Al$_{4}$CON$_{2}$ in Pm, no. 6 by HSE06 → calculated lowest direct bandgap 2.52 eV, ρ 3.17 g/cm^3, energy relative to competing phases 98 meV atom⁻¹